L12 VCo$_3$, Nb$_{Co}$ defect, 1 in 24 | DFT-HSE06 | density of states within about 0.4 eV of the Fermi energy: 0.355 states/eV per atom
Na6S2O9 (I4/mmm), neutral O vacancy (6-fold site), 34-atom cell, from the pure elements | DFT-PBEsol | defect formation energy: 5.00 eV
Mo$_2$STe$_3$ (Pmn2$_1$, orthorhombic) | rev-vdW-DF2 | formation energy per atom: -0.43 eV/atom
Sc$_2$AgSi$_2$ (P4/mbm, tetragonal), Zr$_{Sc}$ defect, 1 in 12 | BEEF-vdW (remark: doubtful: it includes the strain energy of another functional's geometry) | substitution energy E$_{sub}$: -0.08 eV